Formula, Symmetry, Case, Functional, Remark, Result
Ag diffusion along the coincidence interface of Cu(111) with N-terminated wurtzite AlN(000-1), -, "matched at 13:9 surface cells, rotated by 13.9°, AlN strained by -2.2% and -2.2%", r²SCAN, this method missed its lab check; an idealized interface; the cell's two interfaces act on each other across the thin layer, Em of the substitutional Ag–Cu vacancy pair along [-101] 1.34 eV; Em of the substitutional Ag–Cu vacancy pair along [1-21] 1.34 eV; diffusion barrier of the Ag interstitial or interstitialcy along [-101] 0.86 eV; diffusion barrier of the Ag interstitial or interstitialcy along [1-21] 0.86 eV
hydroxylated α-Al2O3(0001) (15.3 bridging OH/nm²), -, "band of the O-H stretch of weakly hydrogen-bonded OH bonded to two Al (one mode per cell) at the reacting site after the step O-SiMe3* + TiCl4 → O-TiCl3* + SiMe3Cl (earlier: SiMe3(NMe2) binds at O-H and loses NMe2 as HNMe2), computational cell 1.4 nm² in area", GGA-PBEsol, "not checked against measurements; the product may have lower forms; rough, from few k-points", IR intensity per cell summed over both in-plane directions 370 km/mol
the aqueous cleavage of the Si-O bond of Si(OH)3-OGe(OH)3 (a cluster model of SiGe's oxide) by OH⁻ with N(CH3)4⁺, -, "3 further explicit waters, etchant at 1 mol/L, its parts already together, associative path", PBE0-D3(BJ)/SMD//B3LYP-D4, this method missed its lab check; the change with temperature is unreliable, log10 of the per-bond transition state theory rate in s⁻¹ at 80 °C with 1 M preformed etchant complex 5.6
(V_O + F) near the interface of amorphous SiO2 with overlying monoclinic HfO2(001), -, "m-HfO2 side of interface 1, defect-interface separation 0.7 Å", HSE, one site in one model; its rebonding leaves an atom further out short of a bond, "net magnetic moment (spin only) in charge state 0 1 Bohr magnetons; shortest interatomic distance from the F atom to a bonded neighbour, Hf, charge state 0 1.999 Å; intrinsic atomic orbital (IAO) partial charge of F in charge state 0 -0.43 e; largest local magnetic moment by Hirshfeld analysis, on Si, charge state 0 0.68 Bohr magnetons"
4H-polytype SiC(0001) carrying one H on every surface Si atom, -, "reaction Si-H* + InMe3 → Si-InMe2* + CH4 (ligand exchange on a hydrogen-ended surface), simulation box cross-sectional area: 0.98 nm2", rev-vdW-DF2//r²SCAN+rVV10, not checked against measurements; on the hexagonally stacked one of this polytype's two terraces, "E_ads before reaction (negative = bound) -0.40 eV; reaction energy after byproduct desorption, relative to the separated reactants -0.91 eV; reaction energy from isolated reactants to adsorbed products (before desorption) -1.05 eV; desorption energy of the gas-phase product 0.14 eV"
initially clean W(110) after adsorption of 1.2 N atoms per nm², -, "removal of one surface atom as W(g), periodic surface cell, 0.85 nm² in area", RPBE//r²SCAN+rVV10, not checked against measurements; an upper bound, "minimum removal energy over the sites sampled, any ligands coming from the surface 8.67 eV"
"trifluoroacetylacetone (enol) adsorbed on Si(111), with one H on each top Si atom", -, "molecular adsorbate, areal density 0.87 nm⁻²", r²SCAN+rVV10, "not checked against measurements; at best metastable, as a reacted form is lower in r2SCAN+rVV10", E_ads (negative for stable adsorption) -0.36 eV
SiHI2–H bond-breaking step SiH2I2* → SiHI2* + H* on Si-terminated NiSi2(111) with 1.7 PF3 nm⁻² preadsorbed, -, slab area 1.15 × 10⁻¹⁴ cm² per cell, harmonic transition-state theory on RPBE//rev-vdW-DF2, an adsorbed state may be short-lived, "log10 of the reverse rate constant in s⁻¹ at 300 °C, per site at unit coverages -0.6"
"Ru(0001)-p(2×2)-O (θ = 1/4, hcp sites)", -, "O atom (in a molecule with no bond to the surface; bonded to C and Si) of intact adsorbed SiMe3(OMe), θ = 0.99 nm⁻²", r²SCAN ΔSCF on r²SCAN+rVV10 geometries, not checked against measurements, "core-level O 1s binding-energy shift (relative to O bonded to C and Si in gaseous SiMe3(OMe), after adding the adsorbate-free surface's work function) -0.41 eV; initial-state part of the O 1s shift (relative to O bonded to C and Si in gaseous SiMe3(OMe), after adding the adsorbate-free surface's work function) 1.88 eV; final-state (screening) part of the O 1s shift (relative to O bonded to C and Si in gaseous SiMe3(OMe), after adding the adsorbate-free surface's work function) -2.29 eV"
HfZrO4, Pc, "Co on Hf's site, polar orthorhombic phase, Hf and Zr in alternate (001) planes, charge 0, spin 5/2, about C1 symmetry, nucleus: O with 1 Co at 2.00 Å, 1 Hf at 2.35 Å and 1 Zr at 2.37 Å, 2.0 Å from the atom with the most spin", PBEsol on HSE06 geometries, "a lower, rearranged state exists", isotropic part of the ¹⁷O hyperfine tensor -13.8 MHz; anisotropic part b of the ¹⁷O hyperfine interaction (A∥ = a_iso + 2b) -9.91 MHz; ¹⁷O nuclear quadrupole coupling e²Qq/h -3.75 MHz; spin density integrated over the atom's Voronoi cell 0.678 electrons
the reaction IrF6* → IrF5* + F* on Ir(211) precovered with 7.3 CO per nm², -, 1.09 nm² cell, harmonic transition-state theory on rev-vdW-DF2, "this method missed its lab check on clean surfaces' barriers; the layer has a lower arrangement that the search missed; the barrier may be too high, as the path starts above the reactants' lowest state; the layer rearranges into a higher form than its reference, and a lower one may exist; any barrier to entering the layer is left out; may be too fast, as any rise to the separated fragments isn't counted", log10 of the unblocked reaction probability per gas-surface encounter at 300 °C (no blocking by the layer) 0.0
amorphous In-Ga-Zn oxide (In:Ga:Zn = 1:4:1), -, "H atom (of a hydroxyl; nearest O at 0.974 and 2.60 Å; its O has Ga at 2.08 Å (which has 5 O), Ga at 2.12 Å (5 O), In at 2.28 Å (3 O)) at interstitial H (charge -1; as a hydroxyl; nearest metals Ga at 2.4 Å, Ga at 2.5 Å, In at 2.5 Å, Ga at 3.3 Å and Ga at 3.5 Å)", r²SCAN, "such values missed their lab check, which had only other elements; a learned potential made the glass; the structure isn't a minimum in HSE06; metals trap two of the electrons, and in HSE06 such forms are almost never as stable as charge +1; includes a lasting rearrangement of the glass", nuclear quadrupole coupling constant C_Q of ²H 0.280 MHz; asymmetry ηQ of the quadrupole coupling tensor 0.04
substitution of H3SiO4⁻ for H2O in aqueous [Ti(H2O)6]³⁺ to form [Ti(H3SiO4)(H2O)5]²⁺, -, "ligand, in any protonation state: silicate", ωB97M-V/SMD//B3LYP-D4 with 12 explicit outer waters, this method missed its lab check; the method's mean absolute error on like measurements is 2.5 log units, log₁₀ K_bind (25 °C) 10.0; standard Gibbs energy of reaction (ΔrG°) at 25 °C -56.9 kJ/mol
a-In–Ga–Zn–O with cation ratio In:Ga:Zn = 3:1:1, -, "Ga atom (bonded to 4 O; 3.40 Å from the defect) at an O vacancy holding two H (charge 0; as two H on metals; the missing O was bonded to 2 In and 1 Ga; nearest metals In at 1.8 Å, Ga at 2.0 Å, In at 2.9 Å, Zn at 3.1 Å and In at 3.3 Å)", r²SCAN, not checked against measurements; a learned potential made the glass; includes a lasting rearrangement of the glass; with the core hole its sign may differ, initial-state chemical shift of the Ga 1s binding energy from its mean in the defect-free film 0.04 eV; initial-state Ga 1s core-level shift (CLS) from the same atom's binding energy in the pristine structure 0.07 eV
a-Ga2O3, -, "O atom (of a hydroxyl; neighbours Ga at 1.90 Å (which has 5 O), Ga at 2.10 Å (6 O); H at 0.973 Å; 0.97 Å from the defect) at interstitial H (charge +1; as a hydroxyl; nearest metals Ga at 2.3 Å, Ga at 2.6 Å, Ga at 2.7 Å, Ga at 2.7 Å and Ga at 2.9 Å), 1 eV broadening applied, energy calibrant: measured ZnO peak", LAK with a full core hole on r²SCAN geometries, not checked against measurements; a learned potential made the glass, O K-edge σ_abs at peak 1 of 2 1.88 Mb; cross section at the 2nd of 2 maxima in the O K-edge NEXAFS 1.05 Mb
amorphous In-Ga oxide (In:Ga = 3:1), -, "O atom (bonded to 4 In at 2.09 to 2.36 Å), defect-free, quenched sample 8", HSE06 on r²SCAN geometries, such values missed their lab check; a learned potential made the glass, ¹⁷O quadrupolar coupling constant C_Q -2.49 MHz
"HfN/Zn0.67Mg0.33O/HfN stack in short circuit ((0001)-oriented wurtzite film, N-terminated (111) electrodes)", -, "tFE = 8 cation layers, ordered alloy (minority-cation zigzag chains), B1-HfN strained to match the FE, single domain, abrupt electrode/FE interfaces", PBEsol on r²SCAN+rVV10 geometries, "not checked against measurements; an electrode reconstructed; a band edge is near the Fermi level in r2SCAN+rVV10, so carriers may spill into the film", out-of-plane electric field E_film (negative if opposed to the polarization P) -3.3 MV/cm
clean monoclinic HfO2(-111) surface, -, "Sn atom (in C6H18N3Sn; bonded to 3 N, and to 2 O of the surface) of the adsorbed product of the step Sn(NMe2)4 → Sn(NMe2)3* + NMe2*, θ = 0.76 nm⁻²", HSE06 ΔSCF on r²SCAN+rVV10 geometries, "its lab check passed, but had no case like this; its calibration, in a metal, may not carry over; the product may have lower forms", BE(Sn 3d5/2) relative to E_vac of the surface prior to adsorption (single-line experimental calibration) 492.25 eV
"borosilicate glass with four B for every 15 Si, containing one interstitial Rh atom", -, "charge +1, Fermi level at the gap centre, ⟨lowest-energy site⟩ averaged over the simulation cells", PBEsol on r²SCAN geometries, not checked against measurements; the glass is a bond-switching model, solution energy relative to bulk Rh 4.99 eV; solution energy referenced to the isolated Rh atom -1.69 eV
Ru-site Re in amorphous Ru46W28N26, -, "sample mean, one value per site", PBEsol on r²SCAN geometries, not checked against measurements; a learned potential made the glass; only 2 sites gave a value; sites were chosen for an easy hop of the host's atom, "impurity–vacancy binding energy with a neighboring V_Ru (positive values mean attraction) -0.04 eV; migration barrier into a neighboring Ru vacancy 1.28 eV; Q − Q_self for the vacancy hop, with Ru as the self-diffusing atom (barrier difference less binding) 0.44 eV"
Si(001) with an overlayer of Si2N2O, -, N atom (bonded to 1 H at 1.03 Å and 3 Si at 1.83 to 1.93 Å; 4.6 Å from the defect's centre; 4.7 Å into the amorphous Si2N2O from the other interface) at an O vacancy (charge +2; 2.8 Å into the amorphous Si2N2O from the interface) in a stack, PBEsol ΔSCF on HSE06 geometries, atoms' shifts narrowly missed their lab check; one small model of the interface, "N 1s chemical shift from the average binding energy in the bulk-like region of the amorphous Si2N2O in the absence of the defect 2.85 eV; initial-state (IS) core-level shift ΔEIS of N 1s, with the mean binding energy inside the defect-free amorphous Si2N2O taken as zero 2.79 eV; final-state relaxation component of the nitrogen 1s photoemission shift from the average line inside the amorphous Si2N2O before the defect is introduced 0.06 eV"
monoclinic (P21/c) ZrO2 where Y occupies 3.12% of the cation sites and H occupies 1.56% of the anion sites, -, "zero stress, one Zr31YO63H special quasirandom structure (SQS)", r²SCAN+rVV10, -, average Bader charge per Y atom 2.22 e; average Bader charge per Zr atom 2.68 e; average Bader charge per O atom -1.34 e; average Bader charge per H atom -0.64 e
cleavage of the Si–N bond by HF in water for the SiF3-N(CH3)2 cluster model of SiCN, -, "3 extra explicit H2O, [etchant] = 1 M, associative pathway", DLPNO-CCSD(T)/CBS//B3LYP-D4 plus ωB97M-V/SMD solvation, this method missed its lab check, Gibbs energy ΔG of the post-reactive complex relative to the reactants at infinite separation (25 °C) -119.3 kJ/mol
gas-phase dissociative electron attachment e⁻ + LaCl2(OtBu) → LaCl(OtBu)⁻ + Cl, -, -, B2GP-PLYP-D3(BJ)//ωB97X-D3(BJ), not checked against measurements, thermochemical onset at 0 K 4.31 eV